First-principles data

compound, space group, theory, modulus of elasticity in shear [GPa], Young's modulus (Y) [GPa]
Ga4As2O9, P321, r²SCAN+rVV10, 34, 87